Simulation summary

tetragonal Pb2CuO2Cl2 (space group I4/mmm) by PBEsol+DMFT => long-time d-shell moment in the paramagnet (maximum over sites) 0.824 μB, max. instantaneous d moment 0.929 μB
Sr2RhMnN (space group P4/mmm) by MS0 => V/N 22.7 A^3/atom
trigonal CsKGe2As2 (space group P3m1) by rSCAN => calculated electronic band gap 0.41 eV
rhombohedral As6WO12 (space group R-3) by r²SCAN => hole effective mass m_h* harmonically averaged over directions 1.284 mₑ
monoclinic Bi4STe5 (space group Cm), shear strain of +2.25% between the [010] and [001] directions by rev-vdW-DF2 => calculated electronic band gap 0.29 eV
LaRh2P (space group Cmmm) by MS0 => E_form -1.01 eV per atom
tetragonal CsKCa2Sb2 (space group P4mm) by PBEsol => c13 13.67 GPa, c33 29.58 GPa, c44 4.50 GPa, median of the optical transition energies 3.306 eV, ν_VRH 0.308, aggregate compressional wave velocity V_P 2.975 km s⁻¹
monoclinic Rb2K2AgAuP2 (space group Pm), under biaxial strain of +1.5% in the (010) plane by N12 => calculated electronic band gap 1.19 eV
monoclinic Bi2InO4F (space group C2/m), under biaxial strain of -0.8% in the (001) plane by PBEsol => median of the optical transition energies 6.073 eV, strain energy 1.356 meV/atom, ⟨σ_∥⟩ (tension positive) -1.542 GPa
monoclinic Ag4SnSiS6 (space group Cm) by PET-OMat-S (machine-learned potential) => V/N 23.4 A^3/atom
rhombohedral W3Se4 (space group R-3) by MACE-MPA-0 (machine-learned potential) => G_Hill 16.38 GPa, isotropic Young's modulus in the Voigt–Reuss–Hill (VRH) scheme 41.07 GPa, c11 47.89 GPa, c12 11.90 GPa, c13 20.92 GPa, c33 48.25 GPa
orthorhombic UIrSi (space group Pnma), under biaxial strain of +1.5% in the (001) plane by PBEsol => lattice constant a 6.711 angstrom, lattice parameter b 4.288 angstrom, lattice constant c 7.306 angstrom, calculated density 14.48 g/cc, average nearest-neighbor distance ⟨d_NN⟩ 2.586 angstrom, shortest U–X distance (X in the first shell) 2.788 angstrom
Heusler VNi2Al by PET-OMat-S (machine-learned potential) => bulk modulus B 180 GPa
triclinic Pb4Sb6S13 (space group P1) by SG4 => conduction-band effective mass 0.36 mₑ
orthorhombic NbRu4Al3 (space group Cmmm) by TPSS (remark: doubtful: it includes the strain energy of another functional's geometry) => E_form -0.65 eV per atom
monoclinic MnGeSe4 (space group C2/m), using the MnGeS4 cell parameters by HSE06 => electronic DOS in a window of about ±0.2 eV centered on the Fermi energy 0.169 states/eV per atom, DOS spin polarization near E_F 49.04 %, largest local magnetic moment (spin contribution) 3.435 μB
monoclinic Ge2Te5 (space group C2/m) by evGW0@r2SCAN => calculated minimum direct energy gap 0.689 eV
Sn2GePb (space group P-6m2), -1.6% biaxial strain in the (10-10) plane by PBEsol => electronic DOS in a window of about ±0.2 eV centered on the Fermi energy 0.194 states/eV per atom, strain energy 4.315 meV/atom, ⟨σ_∥⟩ (tension positive) -1.236 GPa
tetragonal Zr2FeIr2CoAl2 (space group P-4m2), using the Ti2FeIr2CoAl2 cell parameters by PBEsol => average nearest-neighbor distance ⟨d_NN⟩ 2.570 angstrom, ⟨d⟩ from the Zr site to its 8 NNs 2.570 angstrom
orthorhombic IrCr2SbO8 (space group Cmmm) by MACE-MPA-0 (machine-learned potential) => lowest zone-center optical phonon frequency (negative if imaginary) 108.2 cm⁻¹
triclinic C6H5BrN2 (space group P-1), 2 GPa by HSE06+D3 => calculated minimum direct energy gap 3.099 eV
RbTe (space group Pbam), +1.6% uniaxial strain along [100] by LDA => V/N 36.2 A^3/atom
tetragonal Ba3Mn2S6 (space group I4/mmm), AFM, alternating (100) planes by HSE06 => largest local magnetic moment (spin contribution) 4.018 μB
ZrHfCu (space group I4mm) by WC (remark: doubtful: it includes the strain energy of another functional's geometry) => total energy with respect to the P4/nmm structure -2.36 meV/atom
C22H14N2 (space group P21/c), at 3 GPa by r2SCAN+D3(BJ) => lattice constant a 8.858 angstrom, lattice parameter b 4.994 angstrom, lattice constant c 14.57 angstrom, calculated density 1.678 g/cc, average nearest-neighbor distance ⟨d_NN⟩ 1.154 angstrom, shortest C–X distance (X in the first shell) 1.075 angstrom
YB6 (space group Pm-3m) by PBEsol+SOC => electronic DOS in a window of about ±0.4 eV centered on the Fermi energy 0.124 states/eV per atom
tetragonal Sc2CrAu9 (space group P4/mmm) by PBEsol => net spin moment 0.38 μB/atom
stillwellite-type CaBPO5 by r²SCAN => conduction-band effective mass 0.52 mₑ
orthorhombic VCr5 (space group Cmmm) by WC (remark: doubtful: it includes the strain energy of another functional's geometry) => E_form -0.03 eV per atom
hexagonal SiGe (space group P-6m2), under biaxial strain of -0.75% in the (10-10) plane by GFN1-xTB (tight binding) => lowest zone-center optical phonon frequency (negative if imaginary) 47.88 cm⁻¹
rhombohedral NaBrF2 (space group R-3m), 10 GPa by GLLB-SC (remark: doubtful: the differences between the cells may be largely numerical noise or rounding) => conduction-band effective mass 1.26 mₑ
monoclinic Ag6Cu (space group C2/m) by PBEsol => V/N 15.9 A^3/atom